| Compound | Space group | Case | Method | Remark | Result |
|---|---|---|---|---|---|
| EtOH adsorbed on fluorinated rutile SnO2(110), with 4.7 terminal F and 4.7 bridging F per nm² | - | coverage 0.78 per nm², intact | r2SCAN+rVV10 | - | d_min(O_ads-Sn_surf) 2.22 Å; minimum H-bond length, adsorbate O-H···F (H···acceptor distance) 1.75 Å; maximum change in C–O bond length upon adsorption 0.037 Å; maximum change in O–H bond length upon adsorption 0.023 Å |
| acetylacetone (enol) adsorbed on bare β-Ga2O3(010) | - | coverage 0.73 per nm², intact | HSE06-D3//r2SCAN+rVV10 | the surface is metastable, as it has a lower form; at best metastable, as a reacted form is lower in r2SCAN+rVV10; a bond of the surface opens | adsorption energy (negative if bound) -2.32 eV |
| amorphous SiO2 surface bearing 4.1 OH groups per nm² | - | bis(ethylcyclopentadienyl)ruthenium adsorbed on a full inhibitor layer of butanoic acid (bound by nPrCOOH + OH* → C4H7O2* + H2O; 3.4 per nm²), 1.45 nm² cell, gas at 10 Pa | transition-state theory on optB88-vdW//r2SCAN+rVV10 | not checked against measurements; one patch of a glass that a learned potential made; the slab has a lower form; with estimated vibrations | log10(θ) at adsorption-desorption equilibrium for the intact molecule, 250 °C, reactions ignored -4.0 |
| slab model of the tetragonal Hf0.5Zr0.5O2 (112) surface (P42/nmc, free-standing, 8 cation layers) | - | indexed on a 3.6 × 3.6 × 5.2 Å cell, Hf and Zr in alternate planes, with 3 H2O taken up on each face per 37 Å² cell | r2SCAN on r2SCAN+rVV10 geometries | the same calculation in r2SCAN+rVV10 missed its lab check; it may have no barrier to the lower form; only metastable | γ_surf (mean of both faces, relative to the crystal and free H2O at 0 K) -0.33 J m-2 |
| SnO2 (P42/mnm) with W on 4.17% of the Sn sites (1.1×10²¹ cm⁻³) | - | periodic array of neutral dopants, at the undoped r2SCAN lattice, no spin-orbit coupling | r2SCAN | not checked against measurements; dopant states pin the Fermi level, so the carrier count is an estimate | calculated mean energy of the in-gap dopant band (majority spin, VBM = 0) 1.69 eV; calculated minimum energy E_min of the impurity-derived majority-spin gap states (vs. VBM) 1.66 eV; calculated in-gap impurity band (IB) upper edge for majority spin (VBM = 0) 1.70 eV; degree of filling of the spin-majority impurity band in the forbidden gap 100 %; W contribution to the majority-spin impurity band in the band gap 71 %; weight on the first coordination shell of W of the majority-spin impurity band (IB) within the bandgap 8 % |
| amorphous Ga-Zn-O with Ga:Zn = 1:1 | - | Ga atom (neighbours O at 1.82, 1.86 and 1.88 Å; H at 1.57 Å; nearest metal Zn at 3.04 Å; 1.57 Å from the defect) at interstitial H (charge -1; as H on metal; nearest metals Ga at 1.6 Å, Ga at 2.2 Å, Ga at 3.0 Å, Zn at 3.1 Å and Zn at 3.3 Å) | r2SCAN ΔSCF | not checked against measurements; a learned potential made the glass; usually not the lowest form at this charge; without the cell's charged background, about 0.2 eV higher per unit of positive charge | Ga 2p core-level binding energy shift relative to the Ga average in the defect-free film -0.22 eV |
| NO adsorbed on the clean Ru(0001) surface | - | coverage 0.99 per nm², intact | r2SCAN+rVV10 | - | Bader net charge on the adsorbed molecule or its fragments -0.70 e; adsorption-induced work function change 0.29 eV; adsorbate spin magnetic moment from Hirshfeld partitioning (absolute value) 0.00 μ_B |
| the reaction Ta(CH2)(CH3)2Cl2* → Ta(CH3)2Cl2* + CH2* on N-terminated ε-TaN(10-11) | - | - | RPBE//rev-vdW-DF2 | this method puts whole depositions too far uphill | reaction energy with each species adsorbed separately -0.43 eV |
| rock-salt LaSe | Fm-3m | r2SCAN structure | r2SCAN + SOC | without dispersion, so weakly bound layers or chains may lie too far apart | Sharvin conductance per unit area through the (001) plane 0.585 ×10¹⁵ S/m²; Sharvin conductance per unit area through the (110) plane 0.613 ×10¹⁵ S/m²; Sharvin conductance per unit area through the (111) plane 0.624 ×10¹⁵ S/m² |
| a-InGaZnO (In:Ga:Zn = 1:3:2) | - | O atom (bonded to 2 In and 2 Ga; 3.99 Å from the defect) at interstitial H (charge -1; as a hydroxyl; nearest metals Zn at 2.3 Å, Ga at 2.4 Å, Ga at 2.4 Å, In at 2.8 Å and In at 3.2 Å) | HSE06 on r2SCAN geometries | such values missed their lab check; a learned potential made the glass; metals trap two of the electrons, and in HSE06 such forms are almost never as stable as charge +1; includes a lasting rearrangement of the glass | electric quadrupole coupling constant C_Q of the O-17 nucleus -1.55 MHz |
| bare molybdenum(110) versus amorphous SiO2, OH coverage 4.1 nm⁻² | - | initial uptake of bis(2,4-dimethylpentadienyl)ruthenium with no inhibitor, precursor at 10 Pa | transition-state theory on optB88-vdW//r2SCAN+rVV10 (no better than guessing on published processes) | r2SCAN+rVV10 missed its lab check on sticking probabilities; first steps on ideal surfaces, not a film's selectivity; one patch of a glass that a learned potential made; the limits are for a further step that takes 1 s or no time; the slab has a lower form; this approach missed its lab check on selectivity; uptake on Mo(110) may be too high; uptake on SiO2 is rough | lower limit of log_10[R_uptake(Mo(110))/R_uptake(SiO2)] at 150 °C 0.0; upper estimate of log10 of the uptake rate on Mo(110) relative to SiO2 at 150 °C 6.0 |
| amorphous Ga-Zn-O with Ga:Zn = 2:1 | - | Zn atom (neighbours O at 1.91, 1.95, 2.05 and 2.09 Å; nearest metal Ga at 2.85 Å; 5.24 Å from the defect) at an O vacancy holding one H (charge 0; as H on metal; the missing O was bonded to 2 Ga and 1 Zn; nearest metals Ga at 1.7 Å, Ga at 2.1 Å, Zn at 2.2 Å, Ga at 3.1 Å and Ga at 3.3 Å) | HSE06 on r2SCAN geometries | a learned potential made the glass; it may ionize in a larger cell; this form is never the stable one in HSE06 | s contribution to the local spin moment in the PAW sphere 0.004 electrons; p component of the local spin magnetization in the PAW sphere 0.003 electrons; d-orbital spin population in the atom's PAW sphere 0.002 electrons |